Computed values

Sc2SrF8 (space group I-42m) by DFT (r2SCAN) => formation energy -4.23 eV/atom
chalcopyrite InLiSe2 by DFT (r2SCAN) => formation energy -1.05 eV/atom
Sc2OSe2 (space group Pnma) by DFT (r2SCAN) => formation energy -2.54 eV/atom
ZnCd2S3 (space group Cmc21) by DFT (r2SCAN) => formation energy -0.87 eV/atom